Simulation summary

Calculations on a Ga atom (bonded to 4 O; 3.22 Å from the defect) at an O vacancy (charge 0; the missing O was bonded to 2 In and 1 Zn; nearest metals In at 1.6 Å, In at 1.7 Å, Zn at 2.2 Å, Ga at 3.2 Å and Zn at 3.3 Å) in InGaZnO4 in a low-density amorphous state at 5.24 g/cm³ with LAK on r2SCAN geometries (remark: such values missed their lab check; a learned potential made the glass) yield a quadrupole coupling C_Q of ⁷¹Ga of 26.1 MHz.
With HSE06 ΔSCF on r2SCAN+rVV10 geometries, we obtain for an F atom (in F2N; bonded to N; one of 2 alike) of reacted NF3 (split into F2N (on Si) and F (on Si)) on H-terminated Si(111) (one H per top-layer Si atom) (coverage 0.87 per nm²) (remark: other products may be lower; less sure, as electrons probably drifted into a level that the hole pulls down) a core-level F 1s binding energy (from the vacuum level of the adsorbate-free surface, calibrated to one measured line) of 690.50 eV.
With PBEsol + harmonic transition-state theory on rescaled r2SCAN geometries and vibrations, we obtain for interstitial H (H_i) diffusion in ruthenium (P6_3/mmc, hexagonal) (no tunneling, in the fastest direction, along [001], under 1 bar of H2, as if the solution stayed dilute and no compound formed) (remark: the same calculation in r2SCAN missed its lab check on activation energies) a log10 of the permeability in atoms/(m s) (100 °C) of 9.2, a log10 of the permeability in atoms/(m s) (400 °C) of 13.6 and a log10 of the permeability in atoms/(m s) (800 °C) of 15.7.
With HSE06 ΔSCF on r2SCAN+rVV10 geometries, we obtain for a surface O atom (bonded to 2 Si; 2.8 Å below the surface's top heavy atom; one of 8 alike) of α-cristobalite SiO2(101) with 4.9 Si-CH3 per nm² (remark: its lab check passed, but had no case like this) a core-level O 1s binding energy (from the vacuum level, calibrated to one measured line) of 536.77 eV.
Calculations on the reaction 2 MoOF4(g) + 2 NH3(g) → Mo(s) + MoO2F2(g) + N2(g) + 6 HF(g) with CCSD(T) with measured sublimation enthalpies yield a reaction enthalpy at 298 K of 0.82 eV.
Calculations on the zirconium silicide Zr5Si4 (P4_12_12, tetragonal) with RPBE//rev-vdW-DF2 (remark: not checked against measurements) yield a harmonic free energy of formation at 200 °C of -0.873 eV/atom, a harmonic free energy of formation at 300 °C of -0.868 eV/atom and a harmonic free energy of formation at 400 °C of -0.864 eV/atom.
With RPBE//rev-vdW-DF2, we obtain for the reaction Rh(CO)2* → Rh(CO)* + CO* on Rh(211) (remark: this method puts whole depositions too far uphill) a reaction energy (each species adsorbed separately) of -0.19 eV.
Calculations on an isolated slab with 6 metal-atom layers built from bulk P42/nmc HfO2 in the (101) orientation (indexed on a 3.6 × 3.6 × 5.2 Å cell, with 2 H2O taken up on each face per 45 Å² cell) with r2SCAN+rVV10 (remark: not checked against measurements) yield a surface stress along the cell's 7.13 Å edge (positive if tensile) of -0.41 N/m, a surface stress perpendicular to the cell's 7.13 Å edge (positive if tensile) of -0.85 N/m and a magnitude of the shear surface stress along the cell's 7.13 Å edge of 0.93 N/m.
Calculations on Hf_W with an adjacent Se vacancy in freestanding single-layer 2H-WSe2 with DFT-HSE06 (remark: such sites, shapes and spins missed their lab check) yield a distance from the Hf atom to its nearest neighbour, Se (charge +1) of 2.63 Å, a Bader charge of the Hf atom (charge +1) of 1.82 e, a distance from the Hf atom to its nearest neighbour, Se (charge 0) of 2.61 Å, a Bader charge of the Hf atom (charge 0) of 1.80 e, a net spin moment (charge -1) of 1 μB and a distance from the Hf atom to its nearest neighbour, Se (charge -1) of 2.60 Å.
With r2SCAN+rVV10, we obtain for the reaction HfCp(NMe2)3 → C11H22HfN3* + H* (by C-H scission; HfCp(NMe2)3 = (cyclopentadienyl)tris(dimethylamido)hafnium) at a full inhibitor layer of aniline (bound by aniline → C6H6N* + ½ H2; 5.4 per nm²) on Cu (111), bare (1.48 nm² cell) (remark: not checked against measurements; a surface atom is drawn up, over an unknown barrier; from a constrained structure, not a true saddle) a transition-state energy (relative to the separated reactants) of 2.72 eV, an activation barrier (from the adsorbed state) of 3.35 eV and a shift of the transition-state energy by the inhibitor (inhibited less uninhibited surface, each at its best site) of 3.36 eV.
With DD-RSH-CAM, we obtain for the Ar_i defect in anatase titanium dioxide a distance from the Ar atom to its nearest neighbour, O (charge 0) of 2.35 Å.
With DD-RSH-CAM, we obtain for the Cr_i defect in ferroelectric orthorhombic zirconium dioxide (remark: this charge state isn't settled) a distance from the Cr atom to its nearest neighbour, O (charge +6) of 1.81 Å, a distance from the Cr atom to its nearest neighbour, O (charge +4) of 1.80 Å, a distance from the Cr atom to its nearest neighbour, O (charge +3) of 1.90 Å, a distance from the Cr atom to its nearest neighbour, O (charge +2) of 1.92 Å, a distance from the Cr atom to its nearest neighbour, O (charge +1) of 1.94 Å and a distance from the Cr atom to its nearest neighbour, O (charge 0) of 1.94 Å.
With CCSD(T)//ωB97X-D3(BJ), we obtain for the homogeneous gas reaction in which Ti(CH3)Cl3 and Si2H6 swap ligands to yield TiH(CH3)Cl2 and SiH3SiH2Cl (remark: not checked against measurements; its basis overbinds saddles with such heavy atoms, so the barrier is probably too low) an activation enthalpy at 298 K (from separated reactants, singlet path) of 114.8 kJ/mol.
With DFT-r2SCAN, we obtain for lanthanum nickel carbide (Amm2, orthorhombic) (r2SCAN structure, axes a < b < c) a product ρλ of resistivity and mean free path (constant mean free path, along a) of 12.0 ×10⁻¹⁶ Ω m², a product ρλ of resistivity and mean free path (constant mean free path, along b) of 17.8 ×10⁻¹⁶ Ω m², a product ρλ of resistivity and mean free path (constant mean free path, along c) of 25.0 ×10⁻¹⁶ Ω m² and a product ρλ of resistivity and mean free path (constant mean free path, from the conductivity's mean over directions) of 16.7 ×10⁻¹⁶ Ω m².
With CCSD(T)//ωB97X-D3(BJ), we obtain for the gas-phase dissociative ionization e⁻ + GaMe2(OiPr) → GaMe2 + OiPr⁺ (rearranged) + 2 e⁻ (remark: not checked against measurements) a thermochemical threshold energy at 0 K of 9.98 eV.
With ωB97X-D3(BJ), we obtain for the product complex of the gas-phase ligand exchange Cu(iPr-amd) + AlCl3 → CuCl + Al(iPr-amd)Cl2 (singlet; iPr-amd: N,N'-diisopropylacetamidinate) a Al-N distance (bond that the reaction forms) of 1.87 Å and a Al-N Mayer bond order (bond that the reaction forms) of 1.62.
Calculations on gaseous V(NMe2)2 (name: bis(dimethylamido)vanadium) with B2GP-PLYP-D3(BJ)//ωB97X-D3(BJ) (remark: not checked against measurements; a ground state's spin is unsure) yield an adiabatic electron affinity of 0.28 eV and an anion vertical detachment energy of 0.77 eV.
Calculations on GaN (wurtzite), Zn content 8.33% and Si content 8.33% of cation sites (stress-free, one quasi-random Ga40Zn4Si4N48 cell, single domain) with DFT (LDA) (remark: not checked against measurements) yield a piezoelectric constant e33 of 0.78 C/m², a piezoelectric constant e31 of -0.48 C/m², a piezoelectric constant e15 of -0.31 C/m² and a piezoelectric constant e31,f of a clamped film of -0.68 C/m².
With DFT-r2SCAN, we obtain for a Zn atom (bonded to 4 O; 2.90 Å from the defect) at an O vacancy holding one H (charge +1; as H on metal; the missing O was bonded to 1 In and 2 Zn; nearest metals Zn at 1.8 Å, In at 2.0 Å, Zn at 2.8 Å, Zn at 2.9 Å and Zn at 3.0 Å) in a-InGaZnO (In:Ga:Zn = 1:1:2) (remark: not checked against measurements; a learned potential made the glass; without the cell's charged background, about 0.2 eV higher per unit of positive charge; with the core hole its sign may differ) an initial-state Zn 1s binding-energy shift (relative to its element's mean in the defect-free film) of 0.39 eV and an initial-state Zn 1s binding-energy shift (relative to the same atom without the defect) of 0.30 eV.
Calculations on the reaction O-H* + HfCl4 → O-HfCl3* + HCl at a full inhibitor layer of butylphosphonic acid (bound by BuPO3H2 + OH* → PC4H10O3* + H2O; 3.4 per nm²), less one molecule per cell, on amorphous MoO3 slab with a surface OH density of 4.1 per nm², modeling the native oxide on molybdenum (1.46 nm² cell, gas at 10 Pa) with transition-state theory on HSE06-D3(BJ)//r2SCAN+rVV10 (remark: not checked against measurements; from a constrained structure, not a true saddle; one patch of a glass that a learned potential made; the reference layer relaxed to a lower form; with estimated vibrations) yield a Arrhenius activation energy of the reaction from the adsorbed state (250 °C) of 0.65 eV, a log10 of the rate constant of the reaction from the adsorbed state in s⁻¹ (250 °C) of 6.8 and a log10 of the reaction probability per collision (250 °C) of -0.1.